Simulation summary

Mg1 Pb1 Y1 Zn2 (I-4m2) by HSEsol -> average DOS within approximately ±0.2 eV of the Fermi level 0.184 states/eV per atom
Cu3 Ti1 (Pmmn), -0.5% uniaxial strain parallel to [100] by SG4 -> average DOS within approximately ±0.2 eV of the Fermi level 0.656 states/eV per atom, strain energy Es 0.275 meV/atom, axial stress under uniaxial loading (tensile positive) -1.242 GPa
SrAuSi (P63/mmc) by LDA+SOC -> average DOS within approximately ±0.2 eV of the Fermi level 0.748 states/eV per atom
YAu5 (F-43m) by DFT-r2SCAN -> average DOS within approximately ±0.2 eV of the Fermi level 0.520 states/eV per atom, VRH shear modulus G 24.44 GPa, isotropic Young's modulus in the Voigt–Reuss–Hill (VRH) scheme 69.08 GPa, stiffness matrix element C11 161.6 GPa, stiffness matrix element C12 118.0 GPa, stiffness matrix element C44 26.42 GPa
TaNb2Cr2Mo (Cmmm), +2.4% biaxial strain in the (010) plane by DFT (LDA) -> average DOS within approximately ±0.2 eV of the Fermi level 0.767 states/eV per atom, strain energy Es 17.57 meV/atom, average in-plane stress (tensile positive) 7.484 GPa
L12 Fe3Pt (Pm-3m), under biaxial strain of +2.4% in the (110) plane, other dimensions fixed by DFT-r2SCAN -> average DOS within approximately ±0.2 eV of the Fermi level 0.866 states/eV per atom, mean Fermi speed 2.988 10⁵ m/s, spin polarisation near the Fermi level -78.46 %, largest on-site spin moment 3.172 μB, strain energy Es 13.74 meV/atom, average in-plane stress (tensile positive) 6.759 GPa [lab value: unstrained Fe3Pt (ordered fcc, Pm-3m): ordered moment = 2.7 μB (for Fe)]
Ga1 Ta3 (Pm-3n) by SG4 -> average DOS within approximately ±0.2 eV of the Fermi level 1.401 states/eV per atom
Co1 Hf1 Ni1 Zr1 (Amm2), (001) plane strained biaxially by -2% by DFT-r2SCAN -> average DOS within approximately ±0.2 eV of the Fermi level 0.737 states/eV per atom, mean Fermi speed 3.093 10⁵ m/s, strain energy Es 7.159 meV/atom, average in-plane stress (tensile positive) -4.012 GPa
Cu3 Nb1 Ru3 Ta1 (P4mm) by DFT-r2SCAN -> average DOS within approximately ±0.2 eV of the Fermi level 0.675 states/eV per atom
Mo1 Se2 (P42/mnm) by TM -> average DOS within approximately ±0.2 eV of the Fermi level 0.621 states/eV per atom
SrHg2Ga2 (I4/mmm) by r2SCAN+rVV10 -> average DOS within approximately ±0.2 eV of the Fermi level 0.344 states/eV per atom
ScZn3 (P63/mmc) by DFT-r2SCAN -> average DOS within approximately ±0.2 eV of the Fermi level 0.442 states/eV per atom
Ag2 Al3 Au1 Zr3 (P-62m), fixed Zr3Rh2AuAl3 cell by vdW-DF-cx -> average DOS within approximately ±0.2 eV of the Fermi level 0.564 states/eV per atom
In1 Ni3 Sn2 (P6/mmm), under biaxial strain of +3% in the (0001) plane, other dimensions fixed by DFT-PBEsol -> average DOS within approximately ±0.2 eV of the Fermi level 0.389 states/eV per atom, strain energy Es 25.76 meV/atom, average in-plane stress (tensile positive) 7.501 GPa
Ga1 Ge1 Mn1 (P4/nmm), (100) plane strained biaxially by -3.6% by DFT (LDA) -> average DOS within approximately ±0.2 eV of the Fermi level 0.766 states/eV per atom, spin polarisation near the Fermi level -55.16 %, largest on-site spin moment 1.686 μB [lab value: unstrained Ga1 Ge1 Mn1 (Cu2Sb type, P4/nmm): ordered moment = 1.66 μB (for Mn, M(I) site)]
Ni1 Rh4 (I4/m), under 5 GPa by DFT-PBEsol -> average DOS within approximately ±0.2 eV of the Fermi level 1.450 states/eV per atom
Ga2 Mo1 Ti3 (P4/mmm) by BLYP+SOC -> average DOS within approximately ±0.2 eV of the Fermi level 0.581 states/eV per atom
Au2 Ge1 S3 Te1 Zn1 (Cm) by r2SCAN+SOC -> average DOS within approximately ±0.2 eV of the Fermi level 0.057 states/eV per atom
BaNiPF (P4/nmm), +0.8% biaxial strain in the (001) plane by HISS -> average DOS within approximately ±0.2 eV of the Fermi level 0.271 states/eV per atom
C4 Nb3 Ti1 (Cmmm) by optB86b-vdW -> average DOS within approximately ±0.2 eV of the Fermi level 0.367 states/eV per atom
Mg1 Ni1 (R-3m) by SCAN -> average DOS within approximately ±0.2 eV of the Fermi level 0.735 states/eV per atom
Ag5 Cu3 (P4/mmm), -0.75% uniaxial strain parallel to [110] by DFT-HSE06 -> average DOS within approximately ±0.2 eV of the Fermi level 0.223 states/eV per atom, strain energy Es 0.251 meV/atom, axial stress under uniaxial loading (tensile positive) -0.643 GPa
PbSi3CGe3 (Amm2), +2.25% biaxial strain in the (010) plane by v2-sregTM -> average DOS within approximately ±0.2 eV of the Fermi level 0.265 states/eV per atom
Mn1 Pb1 Ti1 (P63/mmc) by PBEsol+SOC (remark: doubtful) -> average DOS within approximately ±0.2 eV of the Fermi level 0.935 states/eV per atom, largest on-site spin moment 3.264 μB, highest atom-resolved orbital moment mL in absolute value 0.037 μB